Within r²SCAN, CsK2I2Br (space group Cmmm, orthorhombic) is found to have a mean bond length at the I site for 6-fold coordination of 3.647 Å.

Within GGA-PBEsol, Ti3RhPt2 (space group P4/mmm, tetragonal) is found to have a minimum optical phonon frequency ω_min at the Γ point (imaginary modes negative) of 65.30 1/cm.

Within LDA, RbAuF6 (space group R-3) is found to have a computed max. energy gap near EF of 1.899 eV and a computed electronic gap between occupied and empty levels of 1.899 eV.

The (1 1 0) surface plane of Ru2CoCuAl4 (space group P4mm, tetragonal) (slab thickness = 8.4 Å) was studied in HSE, where its magnetic moment equals 0.1 μB/atom.

A V(Zn)^{0} center in Mg3CdZn2O6 (space group C222, orthorhombic) (relative to the pure elements, supercell of 48 atoms) was studied in optB88-vdW (remark: doubtful: it includes the strain energy of another functional's geometry), where its E_form equals 6.2 eV.

Within HISS, the (001) surface of Y3Pt2Ni (space group P21/m) (10.5 Å film) is found to have a near-Fermi-level density of states (DOS, window half-width ≈ 0.2 eV) of 0.512 states/eV per atom.

A Cu(Au)^{0} center in AuCu3 (space group P63/mmc, hexagonal) (Au-rich case, periodic cell with 24 atoms) was studied in PET-OMat-S (machine-learned potential), where its E_form equals 0.4 eV.

Within HSE, the (11-20) surface of Ge3SeTe2 (space group P3m1) (6.1 Å film) is found to have an electron affinity χ of 4.2 eV.

Sc3NiAu2 (space group P-3m1, trigonal) was studied in r²SCAN, where its cell parameter a equals 4.679 Å, its length of lattice vector c equals 11.56 Å, its D_calc equals 8.905 g cm⁻³, its average nearest-neighbor distance equals 2.774 Å and its minimum interatomic distance equals 2.713 Å.

Within HSE, the (0 1 0) surface plane of GeO2 (space group Pna21, orthorhombic) (slab thickness = 7.2 Å) is found to have an electron affinity χ of 5.0 eV.

Pd4NiPt (space group P1) was studied in HSE (remark: doubtful: it includes the strain energy of another functional's geometry), where its alloy formation enthalpy from the C2/m parent compounds Pd2Ni and Pd2Pt equals -42.87 meV/atom.

Within rVV10, a two-dimensional (2D) nanosheet of NiC4N2H8O4 (space group C2/m, monoclinic) (2-layer) is found to have a harmonic average of the effective mass of holes over crystal directions of 1.093 m₀ and a largest atomic spin magnetic moment of 1.587 Bohr magnetons.

Within HSE, M'-YbTaO4 (remark: 4f levels left out) is found to have a computed energy gap of 5.7 eV.

A Bi(Sn) center (site 2 of 3) in SnGeTe2 (space group C2, monoclinic) (1 in every 9 substituted) was studied in HSE, where its computed max. energy gap near EF equals 0.268 eV and its computed electronic gap between occupied and empty levels equals 0.000 eV.

Ti3Cu4Ge2 (space group P-62m, hexagonal) was studied in r²SCAN, where its E_f equals -0.4 eV/atom.

The (1 0 0) surface plane of ThCuPO (space group P4/nmm, tetragonal) (slab thickness = 7.7 Å) was studied in r²SCAN+D4, where its electron affinity χ equals 3.0 eV.

Within r²SCAN, a V(Au)^{0} center in Ni7Au2 (space group P-31m, trigonal) (27-atom supercell) is found to have a mean radial shift ⟨Δr⟩ of the defect's first neighbours (negative if inward) of -0.070 Å and a maximum host-atom displacement of 0.282 Å.

Within GGA-PBEsol, the (1 1 0) surface plane of LiZrPtGa (space group F-43m, cubic) (slab thickness = 8.9 Å) is found to have a surface energy of 1.8 J m-2.

V4AgAuS8 (space group Cm) was studied in vdW-DF3-opt1 (remark: doubtful: it includes the strain energy of another functional's geometry), where its E_f equals -0.9 eV/atom.

The (001) surface of SrMgGe (space group Pnma) (8.5 Å film) was studied in HSE, where its average nearest-neighbor distance equals 2.860 Å, its geometric slab thickness excluding atomic radii equals 7.562 Å and its minimum interatomic distance equals 2.698 Å.

Ba3NiN2O (space group P4/mmm) was studied in r²SCAN, where its cell parameter a equals 4.051 Å and its length of lattice vector c equals 9.146 Å.

Within HISS, a Vac(V)^{0} center (site 5 of 5) in V12CuGe3 (space group Pmmm, orthorhombic) (32-atom supercell) is found to have a near-Fermi-level density of states (DOS, window half-width ≈ 0.4 eV) of 0.685 states/eV per atom.

A P(N) center (site 2 of 2) in Sc5MoN6 (space group C2/m, monoclinic) (1 in every 18 substituted) was studied in LDA (remark: doubtful: it includes the strain energy of another functional's geometry), where its substitutional energy equals 4.1 eV.

Within OFR2, Cu11Ga3 (space group Pm, monoclinic) is found to have a near-Fermi-level density of states (DOS, window half-width ≈ 0.4 eV) of 0.299 states/eV per atom.